DFT results

MgO6Rh2Ru in R3, No. 146 by r²SCAN → C15 -7.3 GPa